Simulation summary

Zr2AuCu [Pmm2, No. 25]; r2SCAN+rVV10; electronic DOS in a window of about ±0.2 eV centered on the Fermi energy: 1.039 states/eV per atom; mean carrier speed at the Fermi energy: 2.782 10⁵ m/s
TiAuIn [F-43m, No. 216]; DFT (PBEsol) (remark: without LO-TO splitting); highest Γ-point phonon frequency: 201 cm^-1
Mg2Sc6O [Fm-3m]; DFT (LDA); formation energy from the elements: -0.76 eV/atom
CoAl2 [Fm-3m, No. 225]; MACE-MPA-0 (machine-learned potential); formation energy from the elements: -0.29 eV/atom
K2Li2ThO4 [C2/m, No. 12], -2.25% biaxial strain in the (001) plane, other dimensions held; DFT (PBEsol); lowest optical phonon frequency at Γ (imaginary shown as negative): 78.52 cm^-1; average high-frequency dielectric constant: 3.264; direction-averaged n(0): 1.807
ZrTa2C [Cmmm, No. 65], +2% biaxial strain in the (001) plane; hybrid DFT (HSE06); volume per atom: 16.7 A^3/atom
HgPbS2 [P-4m2, No. 115]; DFT (r2SCAN) (remark: doubtful: two programs disagree under PBEsol); reciprocal of the direction-averaged inverse hole effective mass: 1.006 mₑ
Sc3Ir2Tl [P4/mmm]; HISS; volume per atom: 18.8 A^3/atom
SrPbC4N4S4 [C2]; DFT (r2SCAN); electron effective mass m*: 0.88 mₑ
K2NbAsO6 [Fm-3m, No. 225]; hybrid DFT (HSE06); theoretical E_gap: 3.40 eV
MoRh3Ga2 [P4/mmm, No. 123]; DFT (LDA) (remark: doubtful: it includes the strain energy of another functional's geometry); formation energy from the elements: -0.52 eV/atom
Zr8Co2NiPt [P422]; PET-OMat-S (machine-learned potential); compression modulus: 116 GPa
Ga5N2P2As [R3m, No. 160]; DFT (PBEsol); formation energy from the elements: -0.20 eV/atom
Sr2Al2Si2P3N3 [P1, No. 1]; hybrid DFT (HSE06); theoretical E_gap: 2.44 eV
TiSiC2 [P3m1], at 6 GPa; WC; volume per atom: 11.2 A^3/atom
TaIr2 [Cmcm, No. 63]; DFT (PBEsol); electrical resistivity at 300 K: 35.4 micro-ohm cm